Calculated properties

Cs1 I1 Mo1 O6 [Pna2$_1$]
functional: r2SCAN
elastic constant (C11): 49.6 GPa
elastic constant (C12): 18.0 GPa
elastic constant (C13): 20.5 GPa
elastic constant (C22): 68.6 GPa
elastic constant (C23): 22.4 GPa
elastic constant (C33): 80.6 GPa

La4 O4 S1 Se2 [Amm2]
functional: r2SCAN
remark: signs depend on the cell's orientation
Pockels coefficient (r13): 8.83 pm/V
Pockels coefficient (r51): 8.70 pm/V
Pockels coefficient (r33): 1.14 pm/V
Pockels coefficient (r42): -0.36 pm/V
Pockels coefficient (r23): -0.21 pm/V

SnGeO3 [R-3]
functional: r2SCAN+rVV10 and r2SCAN
strongest infrared line: 498 cm-1
strongest infrared line's intensity: 2265 km/mol
total infrared intensity: 4193 km/mol
highest polar longitudinal frequency: 730 cm-1

ordered In$_{0.875}$Al$_{0.125}$P [F$\bar{4}$3m]
functional: HSE06 + SOC
undoped Seebeck coefficient (900 K): -546 μV/K

Eu2 Ho1 O6 Ta1 [P2$_1$/c], at 600 K
functional: r2SCAN
lattice thermal conductivity: 2.1 W/(m K)
isotopically pure lattice thermal conductivity: 2.2 W/(m K)
lattice thermal conductivity in 100 nm grains: 1.8 W/(m K)
lattice thermal diffusivity: 0.76 mm²/s
isochoric heat capacity: 2.84 MJ/(m³ K)
heat capacity weighted anharmonic linewidth percent of frequency: 6.5

AgAsO4 [C2/c]
functional: r2SCAN
isochoric specific heat at 298 K: 0.439 J/(g K)

Ga4 Ge1 S7 [Pc]
functional: r2SCAN
remark: signs depend on the cell's orientation
piezoelectric strain coefficient (d11): 0.3 pC/N
piezoelectric strain coefficient (d12): 0.4 pC/N
piezoelectric strain coefficient (d13): 0.6 pC/N
piezoelectric strain coefficient (d15): 6.6 pC/N
piezoelectric strain coefficient (d24): -1.0 pC/N
piezoelectric strain coefficient (d26): 0.5 pC/N

Ag1 Ca1 Se3 Y1 [P2$_1$/m]
functional: r2SCAN + SOC
remark: The undoped crystal's own electrons and holes change the coefficient by 10 μV/K or more up to 10¹⁸ per cm³ at 900 K, and the second set's often at heavier doping and lower temperature too. Those values hang on the gap, and on giving electrons and holes the same relaxation time. r2SCAN usually makes a gap too narrow. HSE06 gives these bands a gap of 1.52 eV
undoped Seebeck coefficient (600 K): -301 μV/K
undoped Seebeck coefficient (900 K): -244 μV/K

Nd2SiO4Se [Pbcm]
functional: r2SCAN
mean phonon frequency (Nd): 131 cm-1
mean phonon frequency (Si): 585 cm-1
mean phonon frequency (O): 481 cm-1
mean phonon frequency (Se): 127 cm-1

Ba1 Cu1 O7 Te2 [Ama2]
functional: r2SCAN
magnetic moment: 0.00 μB/atom

Al3 Ca2 Ir1 [P6$_3$/mmc]
functional: r2SCAN
superconducting gap: 0.072 meV
London penetration depth: 70 nm
coherence length: 850 nm
Sommerfeld coefficient with phonon enhancement: 9.6 mJ/(K² mol of formula units)
states of both spins at Fermi level: 0.48 per eV per atom
plasma energy: 3.3 eV

Ca1 Ge2 O7 Zr1 [C2], p-type conduction
functional: r2SCAN + SOC
Seebeck coefficient at 900 K (doping 1e+18 per cm³): 828 μV/K
Seebeck coefficient at 900 K (doping 1e+19 per cm³): 630 μV/K
Seebeck coefficient at 900 K (doping 1e+20 per cm³): 432 μV/K
Seebeck coefficient at 900 K (doping 1e+21 per cm³): 236 μV/K